Calculated properties

When francium thallium indium iodide (Fr₂TlInI₆) (space group Fm-3m, cubic) is calculated with PBEsol+D3(BJ)-ATM+SOC, the reciprocal of the direction-averaged inverse hole effective mass is 0.400 m_0, the shear modulus (VRH average) is 6.91 GPa, the Young's modulus (Voigt–Reuss–Hill average) is 18.48 GPa, the C11 is 40.36 GPa and the C12 is 8.27 GPa.
We ran r²SCAN on barium bismuth iodide (Ba₂BiI) (space group R-3m, rhombohedral) (remark: doubtful) and found that its reciprocal of the direction-averaged inverse hole effective mass is 0.621 m_0.
When yttrium aluminum telluride (YAlTe₃) (space group P2₁/m, monoclinic) is calculated with DFT-LDA (remark: doubtful), the reciprocal of the direction-averaged inverse hole effective mass is 0.460 m_0.
When SnSeS₄ (space group P2/m, monoclinic) is calculated with r²SCAN+rVV10+SOC (remark: doubtful), the reciprocal of the direction-averaged inverse hole effective mass is 0.638 m_0.
When Ag₃Au₃H₄F₂ (space group Cm, monoclinic) is calculated with r²SCAN, the reciprocal of the direction-averaged inverse hole effective mass is 0.820 m_0.
When sodium lanthanum ruthenium hydride (NaLaRuH₆) (space group F-43m, cubic) is calculated with LAK, the reciprocal of the direction-averaged inverse hole effective mass is 3.373 m_0.
When RbNa₂SbSeS₃ (space group Cm, monoclinic) is calculated with GGA-PBEsol, the reciprocal of the direction-averaged inverse hole effective mass is 1.620 m_0.
When CsYIn₂BrCl₅ (space group P1, triclinic) is calculated with r²SCAN (remark: doubtful), the reciprocal of the direction-averaged inverse hole effective mass is 1.974 m_0.
We ran LDA+U on magnesium mercury lead sulfide (MgHg₂Pb₂S₅) (space group Imm2, orthorhombic) and found that its reciprocal of the direction-averaged inverse hole effective mass is 0.823 m_0.
We ran r²SCAN on Fr4SeS5 (space group Cm) (remark: doubtful) and found that its reciprocal of the direction-averaged inverse hole effective mass is 3.743 m_0.
We ran r²SCAN+rVV10 on LuTaN₂O (space group Pmc2₁, orthorhombic) and found that its reciprocal of the direction-averaged inverse hole effective mass is 0.662 m_0.
We ran MN15-L on Ag2CdZrS4 (space group I-42m) and found that its reciprocal of the direction-averaged inverse hole effective mass is 1.565 m_0.
We ran r²SCAN on Cd2Mg3ZnS6 (space group P1) and found that its reciprocal of the direction-averaged inverse hole effective mass is 0.633 m_0, its shear modulus (VRH average) is 21.31 GPa, its Young's modulus (Voigt–Reuss–Hill average) is 57.40 GPa, its VRH Poisson's ratio is 0.347 and its longitudinal sound velocity v_l (polycrystalline) is 5.211 km s⁻¹.
We ran r²SCAN+D3(BJ) on PSeCl (space group R3m) and found that its reciprocal of the direction-averaged inverse hole effective mass is 0.722 m_0.
We ran LDA (VWN) on potassium tin antimonide (KSnSb) (space group R3m, rhombohedral) (remark: doubtful: the gap is so narrow that the bands may be inverted) and found that its reciprocal of the direction-averaged inverse hole effective mass is 0.242 m_0.
When sodium beryllium arsenide (NaBeAs) (space group P-6m2, hexagonal) is calculated with HLE16, the reciprocal of the direction-averaged inverse hole effective mass is 0.719 m_0.
When BaSrAsBr (space group R3m, rhombohedral) is calculated with LAK (remark: doubtful), the reciprocal of the direction-averaged inverse hole effective mass is 1.739 m_0.
We ran r²SCAN+rVV10 on MgHg3Se4 (space group P-43m) (remark: doubtful: the gap is so narrow that the bands may be inverted) and found that its reciprocal of the direction-averaged inverse hole effective mass is 0.092 m_0.
When AgAlSiTe4 (space group I-4) is calculated with DFT-LDA, the reciprocal of the direction-averaged inverse hole effective mass is 0.254 m_0.
We ran r²SCAN on Cd₂Mg₄S₅O (space group Cm, monoclinic) and found that its reciprocal of the direction-averaged inverse hole effective mass is 0.584 m_0, its highest zone-center phonon frequency of the computed cell is 492.4 cm⁻¹ and its excess enthalpy over a mechanical mixture of P3m1 CdMg₂O₃ and P3m1 CdMg₂S₃ is 47.03 meV atom⁻¹.
We ran BEEF-vdW on barium platinum hydride (Ba₂PtH₄) (space group I4/mmm, tetragonal) (remark: doubtful) and found that its reciprocal of the direction-averaged inverse hole effective mass is 1.146 m_0.
We ran HISS+SOC on Tl3Cd2Cl7 (space group I4/mmm) (remark: doubtful) and found that its reciprocal of the direction-averaged inverse hole effective mass is 1.381 m_0.
When Rb₃AuSeS (space group R3c, rhombohedral) is calculated with GGA-PBEsol (remark: doubtful), the reciprocal of the direction-averaged inverse hole effective mass is 3.922 m_0.
When RbCdSbF₆ (space group P312, trigonal) is calculated with r²SCAN+D3(BJ)-ATM (remark: doubtful), the reciprocal of the direction-averaged inverse hole effective mass is 5.694 m_0.
When Sn6SiO8 (space group F-43m) is calculated with MS0 (remark: doubtful), the reciprocal of the direction-averaged inverse hole effective mass is 1.363 m_0.
When potassium rubidium copper arsenide (KRb₂Cu₃As₂) (space group R-3m, rhombohedral) is calculated with GGA-PBEsol, the reciprocal of the direction-averaged inverse hole effective mass is 1.015 m_0, the shear modulus (VRH average) is 8.79 GPa, the Young's modulus (Voigt–Reuss–Hill average) is 23.60 GPa, the C11 is 40.30 GPa, the C12 is 12.74 GPa and the C13 is 18.16 GPa.
When barium titanium nitride (BaTiN₂) (space group P4/nmm, tetragonal) is calculated with GGA-PBEsol (remark: doubtful), the reciprocal of the direction-averaged inverse hole effective mass is 0.775 m_0.
When NaAl₂S₃I (space group Cm, monoclinic) is calculated with mTASK (remark: doubtful), the reciprocal of the direction-averaged inverse hole effective mass is 0.797 m_0.
When Li₃PTeSe₃ (space group Cm, monoclinic) is calculated with DFT-LDA, the reciprocal of the direction-averaged inverse hole effective mass is 0.845 m_0.
We ran mTASK on Ag3AlGa2Se6 (space group P31m) (remark: doubtful) and found that its reciprocal of the direction-averaged inverse hole effective mass is 0.487 m_0.
When magnesium potassium gallium sulfide (Mg₂KGaS₄) (space group I-42m, tetragonal) is calculated with r²SCAN (remark: doubtful), the reciprocal of the direction-averaged inverse hole effective mass is 1.711 m_0.
We ran mBEEF on Bi₂S₂Se (space group Pnnm, orthorhombic) and found that its reciprocal of the direction-averaged inverse hole effective mass is 0.224 m_0.